Task: estimate the SCC-DFTB (tight binding) result for the (001) surface of Ag [Fm-3m] (12.2 Å film).
Answer: surface formation energy 1.21 J/m²
Experimentally, Ag (Fm-3m) has a mean surface energy of 1.14 J/m².